Calculations on the aqueous cleavage of the Si-O bond of Si(OH)3-OSi(OH)3 (a cluster model of SiO2) by acid hydrolysis with H3O⁺ (2 further explicit waters, etchant at 1 mol/L, associative path) with r²SCAN-D4/SMD//B3LYP-D4 (remark: this method missed its lab check; probably too high, as the hydronium must stay beside the bond) yield a Gibbs energy barrier at 25 °C (largest rise from the reactants or any minimum reached first) of 82.2 kJ/mol and a log10 of the Eyring rate per bond in s⁻¹ (25 °C, 1 mol/L of etchant) of -1.6.
With PBE0-D3(BJ)/SMD//B3LYP-D4, we obtain for the aqueous cleavage of the Si-O bond of Si(OSiH3)2F-OSiH3 (a cluster model of SiO2) by F⁻ (3 further explicit waters, etchant at 1 mol/L, associative path) (remark: this method missed its lab check) a Gibbs energy barrier at 25 °C (largest rise from the reactants or any minimum reached first) of 82.0 kJ/mol and a log10 of the Eyring rate per bond in s⁻¹ (25 °C, 1 mol/L of etchant) of -1.6.
With LC-ωPBE-D3(BJ)/SMD//B3LYP-D4, we obtain for the aqueous cleavage of the Si-H bond of Si(AsH2)(SiH3)(OH)-H (a cluster model of silicon with arsenic) by F⁻ (3 further explicit waters, etchant at 1 mol/L, an alternative to the lowest path found, associative path) (remark: this method missed its lab check) a Gibbs energy barrier at 25 °C (largest rise from the reactants or any minimum reached first) of 98.0 kJ/mol.
With PBE0-D3(BJ)/SMD//B3LYP-D4, we obtain for H₃O⁺-assisted cleavage of the Si–N bond by HF in water for the Si(NH₂)₃-NHSi(CH₃)₃ cluster model of SiCN (3 further explicit waters, etchant at 1 mol/L, its parts already together, a second alternative to the lowest path found, associative path) (remark: this method missed its lab check; ωB97M-V's Si-N barriers are far below those from measured etch rates) a Gibbs energy barrier at 25 °C (largest rise from the reactants or any minimum reached first) of 47.9 kJ/mol.
With r²SCAN-D4/SMD//B3LYP-D4, we obtain for Si nitride Si-N bond cleavage by HF + H₃O⁺ (Si(OH)₃-NHSiF₃ cluster, water as solvent) (3 further explicit waters, etchant at 1 mol/L, its parts already together, associative path) (remark: this method missed its lab check; ωB97M-V's Si-N barriers are far below those from measured etch rates) a Gibbs energy barrier at 25 °C (largest rise from the reactants or any minimum reached first) of 50.0 kJ/mol and a log10 of the Eyring rate per bond in s⁻¹ (25 °C, 1 mol/L of preassociated etchant) of 4.0.
With ωB97M-V/C-PCM//B3LYP-D4, we obtain for HCl-induced splitting of In(OH)F(H₂O)-NHIn(OH)₂(H₂O) (InN model cluster) at its In–N bond under aqueous conditions (3 further explicit waters, etchant at 1 mol/L, its parts already together, a path on which the metal first binds the new group) (remark: this method missed its lab check; the metal has fewer neighbors than in many solids, so may react far more easily than its film; the metal may hold too few waters; ωB97M-V's barriers on metals are below measured ones; forms with a further bridge, which can be much lower, were left out) a Gibbs energy barrier at 25 °C (largest rise from the reactants or any minimum reached first) of 73.8 kJ/mol and a log10 of the Eyring rate per bond in s⁻¹ (25 °C, 1 mol/L of preassociated etchant) of -0.1.
With ωB97M-V/SMD//B3LYP-D4, we obtain for the aqueous cleavage of the Si-Si bond of SiH2(OH)-Si(SiH3)3 (a cluster model of silicon) by HF (3 further explicit waters, etchant at 1 mol/L, associative path) (remark: this method missed its lab check) a Gibbs energy barrier at 25 °C (largest rise from the reactants or any minimum reached first) of 52.6 kJ/mol, a log10 of the Eyring rate per bond in s⁻¹ (25 °C, 1 mol/L of etchant) of 3.6 and a log10 of the second-order Eyring rate constant per bond in L mol⁻¹ s⁻¹ (25 °C, dilute limit) of 3.6.
With PBE0-D3(BJ)/SMD//B3LYP-D4, we obtain for NH₃-induced splitting of WO₂(OH)-OWO₂OH (WO₃ model cluster) at its W–O bond under aqueous conditions (3 further explicit waters, etchant at 1 mol/L, a path on which the metal first binds the new group) (remark: this method missed its lab check; the metal has fewer neighbors than in many solids, so may react far more easily than its film; the metal may hold too few waters; ωB97M-V's barriers on metals are below measured ones; forms with a further bridge, which can be much lower, were left out) a Gibbs energy barrier at 25 °C (largest rise from the reactants or any minimum reached first) of 77.0 kJ/mol and a log10 of the Eyring rate per bond in s⁻¹ (25 °C, 1 mol/L of etchant) of -0.7.
Calculations on the aqueous cleavage of the Si-O bond of Si(CH3)3-OSi(OH)3 (a cluster model of a silylated oxide or low-k film) by HF2⁻ (3 further explicit waters, etchant at 1 mol/L, associative path) with DLPNO-CCSD(T)/CBS//B3LYP-D4 plus ωB97M-V/SMD solvation (remark: this method missed its lab check) yield a Gibbs energy barrier at 25 °C (largest rise from the reactants or any minimum reached first) of 93.0 kJ/mol and a log10 of the Eyring rate per bond in s⁻¹ (25 °C, 1 mol/L of etchant) of -3.5.
With LC-ωPBE-D3(BJ)/SMD//B3LYP-D4, we obtain for the In–As bond-breaking reaction of the InAs model cluster In(OH)₂(H₂O)-AsH₂ with AcOH in water (3 further explicit waters, etchant at 1 mol/L, an alternative to the lowest path found, a path on which the metal first binds the new group) (remark: this method missed its lab check; the vibrations don't confirm a saddle; the metal has fewer neighbors than in many solids, so may react far more easily than its film; the metal may hold too few waters; ωB97M-V's barriers on metals are below measured ones) a Gibbs energy barrier at 25 °C (largest rise from the reactants or any minimum reached first) of 84.4 kJ/mol.
With r²SCAN-D4/SMD//B3LYP-D4, we obtain for the Ge-S hydrolysis step in acidic wet etching of GeS₂ (modeled by the GeH₂(OH)-SGeH₃ cluster) with aqueous H₃O⁺ (3 further explicit waters, etchant at 1 mol/L, direct path with no adduct) (remark: this method missed its lab check; probably too high, as the hydronium must stay beside the bond) a Gibbs energy barrier at 25 °C (largest rise from the reactants or any minimum reached first) of 90.2 kJ/mol and a log10 of the Eyring rate per bond in s⁻¹ (25 °C, 1 mol/L of etchant) of -3.0.
With PBE0-D3(BJ)/SMD//B3LYP-D4, we obtain for Ge–Ge bond scission by HF₂⁻ in water for the germanium model cluster GeHF₂–GeH₃ (3 further explicit waters, etchant at 1 mol/L, an alternative to the lowest path found, associative path) (remark: this method missed its lab check; rough, as a constrained structure stands in for a saddle; ωB97M-V's barriers for Ge and SiGe are far above those from measured etch rates) a Gibbs energy barrier at 25 °C (largest rise from the reactants or any minimum reached first) of 143.0 kJ/mol.
With ωB97M-V/SMD//B3LYP-D4, we obtain for HF-mediated hydrolytic cleavage of the Si–F bond of Si(OH)₃-F in water (3 further explicit waters, etchant at 1 mol/L, associative path) (remark: this method missed its lab check) a Gibbs energy barrier at 25 °C (largest rise from the reactants or any minimum reached first) of 75.3 kJ/mol, a log10 of the Eyring rate per bond in s⁻¹ (25 °C, 1 mol/L of etchant) of -0.4 and a log10 of the second-order Eyring rate constant per bond in L mol⁻¹ s⁻¹ (25 °C, dilute limit) of -0.4.
Calculations on the aqueous cleavage of the Si-O bond of SiF3-OSi(NH2)3 (a cluster model of silicon oxynitride) by acid hydrolysis with H3O⁺ (3 further explicit waters, etchant at 1 mol/L, an alternative to the lowest path found, associative path) with LC-ωPBE-D3(BJ)/SMD//B3LYP-D4 (remark: this method missed its lab check; rough, as a constrained structure stands in for a saddle) yield a Gibbs energy barrier at 25 °C (largest rise from the reactants or any minimum reached first) of 43.2 kJ/mol.
With DLPNO-CCSD(T)/CBS//B3LYP-D4 plus ωB97M-V/SMD solvation, we obtain for the aqueous cleavage of the Si-F bond of Si(OH)2F-F by water (helped by HF) (3 further explicit waters, etchant at 1 mol/L, associative path) (remark: this method missed its lab check) a Gibbs energy barrier at 25 °C (largest rise from the reactants or any minimum reached first) of 70.7 kJ/mol and a log10 of the Eyring rate per bond in s⁻¹ (25 °C, 1 mol/L of etchant) of 0.4.
Calculations on HF-induced splitting of SiHF₂-GeH₃ (SiGe model cluster) at its Si–Ge bond under aqueous conditions (3 further explicit waters, etchant at 1 mol/L, associative path) with DLPNO-CCSD(T)/CBS//B3LYP-D4 plus ωB97M-V/SMD solvation (remark: this method missed its lab check; ωB97M-V's barriers for Ge and SiGe are far above those from measured etch rates) yield a Gibbs energy barrier at 25 °C (largest rise from the reactants or any minimum reached first) of 70.8 kJ/mol and a log10 of the Eyring rate per bond in s⁻¹ (25 °C, 1 mol/L of etchant) of 0.4.
With DLPNO-CCSD(T)/CBS//B3LYP-D4 plus ωB97M-V/SMD solvation, we obtain for the aqueous cleavage of the Si-O bond of Si(OH)2-O in the ring Si(OH)2O(Si(OH)2O) (a cluster model of strained SiO2) by OH⁻ (3 further explicit waters, etchant at 1 mol/L, an alternative to the lowest path found, associative path) (remark: this method missed its lab check) a Gibbs energy barrier at 25 °C (largest rise from the reactants or any minimum reached first) of 55.0 kJ/mol.
With r²SCAN-D4/SMD//B3LYP-D4, we obtain for H₃PO₄-induced splitting of Si(CH₂SiH₃)(OH)₂-NHSiH₃ (SiCN model cluster) at its Si–N bond under aqueous conditions (3 further explicit waters, etchant at 1 mol/L, associative path) (remark: this method missed its lab check; ωB97M-V's Si-N barriers are far below those from measured etch rates) a Gibbs energy barrier at 25 °C (largest rise from the reactants or any minimum reached first) of 35.6 kJ/mol and a log10 of the Eyring rate per bond in s⁻¹ (25 °C, 1 mol/L of etchant) of 6.6.
Calculations on Si-N bond breaking by acid hydrolysis (H₃O⁺ in water, Si3N4 cluster model Si(NH₂)₃-NHSiH₃) (3 further explicit waters, etchant at 1 mol/L, a second alternative to the lowest path found, associative path) with DLPNO-CCSD(T)/CBS//B3LYP-D4 plus ωB97M-V/SMD solvation (remark: this method missed its lab check; ωB97M-V's Si-N barriers are far below those from measured etch rates) yield a Gibbs energy barrier at 25 °C (largest rise from the reactants or any minimum reached first) of 82.0 kJ/mol.
Calculations on Ge-H bond scission by HF in Ge(GeH₃)F₂-H (a Ge model cluster) in water (3 further explicit waters, etchant at 1 mol/L, associative path) with ωB97M-V/SMD//B3LYP-D4 (remark: this method missed its lab check; ωB97M-V's barriers for Ge and SiGe are far above those from measured etch rates) yield a Gibbs energy barrier at 25 °C (largest rise from the reactants or any minimum reached first) of 116.8 kJ/mol, a log10 of the Eyring rate per bond in s⁻¹ (25 °C, 1 mol/L of etchant) of -7.7 and a log10 of the second-order Eyring rate constant per bond in L mol⁻¹ s⁻¹ (25 °C, dilute limit) of -7.7.
With DLPNO-CCSD(T)/CBS//B3LYP-D4 plus ωB97M-V/SMD solvation, we obtain for the oxidation of the Si–Si bond in the silicon cluster model SiH₂(SiH₃)-SiH₃ by HO₂⁻ in aqueous solution (3 further explicit waters, etchant at 1 mol/L, multistep oxidation) (remark: this method missed its lab check) a Gibbs energy barrier at 25 °C (largest rise from the reactants or any minimum reached first) of 41.6 kJ/mol and a log10 of the Eyring rate per bond in s⁻¹ (25 °C, 1 mol/L of etchant) of 5.5.
With r²SCAN-D4/SMD//B3LYP-D4, we obtain for the aqueous cleavage of the Hf-O bond of Hf(OH)3-OHf(OH)3 (a cluster model of HfO2) by HF2⁻ with NH4⁺ (3 further explicit waters, etchant at 1 mol/L, its parts already together, a path on which the metal first binds the new group) (remark: this method missed its lab check; the metal has fewer neighbors than in many solids, so may react far more easily than its film; the metal may hold too few waters; ωB97M-V's barriers on metals are below measured ones; forms with a further bridge, which can be much lower, were left out) a Gibbs energy barrier at 25 °C (largest rise from the reactants or any minimum reached first, even off the path) of 79.3 kJ/mol and a log10 of the Eyring rate per bond in s⁻¹ (25 °C, 1 mol/L of preassociated etchant) of -1.1.
With PBE0-D3(BJ)/SMD//B3LYP-D4, we obtain for Si nitride Si-N bond cleavage by HF + H₃O⁺ (Si(NHSiH₃)₂(NH₂)-NH₂ cluster, water as solvent) (3 further explicit waters, etchant at 1 mol/L, its parts already together, an alternative to the lowest path found, associative path) (remark: this method missed its lab check; ωB97M-V's Si-N barriers are far below those from measured etch rates) a Gibbs energy barrier at 25 °C (largest rise from the reactants or any minimum reached first) of 48.2 kJ/mol.
With LC-ωPBE-D3(BJ)/SMD//B3LYP-D4, we obtain for Ge–Sn bond cleavage in GeH₂(OH)-SnH₃ (a cluster model of GeSn) by HF₂⁻ in aqueous solution (3 further explicit waters, etchant at 1 mol/L, direct path with no adduct) (remark: this method missed its lab check) a Gibbs energy barrier at 25 °C (largest rise from the reactants or any minimum reached first) of 121.2 kJ/mol and a log10 of the Eyring rate per bond in s⁻¹ (25 °C, 1 mol/L of etchant) of -8.4.